gas-phase protolysis Pt(acac)2 + N2H4 → Pt(NH2NH)(acac) + Hacac, Hacac: acetylacetone (enol), acac: acetylacetonate by ωB97X-D3(BJ) → Pt-O distance (reacting bond in the first reactant) 1.99 Å, Pt-O Mayer bond order (reacting bond in the first reactant) 1.21, Hirshfeld charge on the Pt in the first reactant 0.34 e, H-N distance (reacting bond in the second reactant) 1.02 Å, H-N Mayer bond order (reacting bond in the second reactant) 0.99
gaseous Pt(OH)2⁻, doublet, anion of: dihydroxoplatinum by ωB97X-D3(BJ) → Pt-O distance (center to ligand) 1.950 Å, O-Pt-O angle 177 degrees